The (10-10) surface of Ti7Ni3 (space group P63mc) (13.5 Å film) was studied in HSE06 (remark: doubtful: it includes the strain energy of another functional's geometry), where its surface energy equals 1.95 J/m2.
Within MACE-MPA-0 (machine-learned potential), the (110) Ta2MnRu surface (space group P4/mmm, No. 123) (film 6.5 angstroms in thickness) is found to have a surface energy of 2.20 J/m2.
Within HSE06, WAs4 (space group C2/c, No. 15) (remark: doubtful: it includes the strain energy of another functional's geometry) is found to have a formation energy of 0.03 eV/atom.
Within PBE0, P incorporated on the S sublattice (P_S) in K2CuVS4 (space group Fddd, No. 70) (1/16 substitution) is found to have a calculated widest gap near the Fermi level of 1.851 eV, a calculated gap between filled and empty levels of 1.851 eV, a net spin moment of the cell of 1 μB and a largest spin moment on one atom of 0.347 μB.
As incorporated on the Se sublattice (As_Se) (site 1 of 2) in Ga2SeS (space group Pmn21, No. 31) (1/8 substitution) was studied in HSE06+D3(BJ) (remark: doubtful), where its net spin moment of the cell equals 0.500 μB and its largest spin moment on one atom equals 0.133 μB.
Within HSE06, the (001) Zr6Ru5Pd surface (space group Immm, No. 71) (film 20.7 angstroms in thickness) is found to have a density of states within about 0.2 eV of the Fermi level of 0.544 states/eV per atom.
Within rSCAN, CPb3 (space group Pmmn, No. 59) (remark: doubtful: it includes the strain energy of another functional's geometry) is found to have a formation energy of 0.83 eV/atom.
GaSiO3 (space group P-31m, No. 162) was studied in PBEsol, where its elastic constant C13 equals 69.82 GPa, its elastic constant C33 equals 210.4 GPa, its elastic constant C44 equals 41.64 GPa, its Poisson's ratio (Hill average) equals 0.286, its longitudinal speed of sound in a polycrystal equals 7.684 km/s and its transverse speed of sound in a polycrystal equals 4.205 km/s.
Within PET-OMAD-S+D3(BJ) (machine-learned potential), Sb substituting for Bi in GeBiTe3 (space group P-31m) (1 in 6) is found to have a substitution energy of 0.34 eV.
SrCu2Sn (space group P63/mmc, No. 194) was studied in LDA, where its density of states within about 0.2 eV of the Fermi level equals 0.369 states/eV per atom.
Within MS-B86bl, the (0001) surface of FeCu2Al4 (space group R-3m) (6.6 Å film) is found to have a work function of 4.44 eV.
Mg5PdAg4 (space group P4/mmm, No. 123) was studied in PBEsol, where its formation energy equals -0.34 eV/atom.